At the WC level, tetragonal Ti₂TaMn₃ [P4/mmm] shows a theoretical electronic band gap of 0.0 eV.
According to HSE06 hybrid DFT, Pd2Sb [Cmc21] has a theoretical electronic band gap of 0.0 eV.
According to B1WC, monoclinic ordered PbS₀.₂₅Se₀.₅Te₀.₂₅ [P2/m] (at a pressure of 1.5 GPa) has a theoretical electronic band gap of 0.7 eV.
At the rVV10 level, C5H5I3Zr [P21/m] (at 1.5 GPa) shows a theoretical electronic band gap of 2.0 eV.